PBEsol predicts that orthorhombic tungsten semicarbide has a V/N of 12.3 A^3/atom.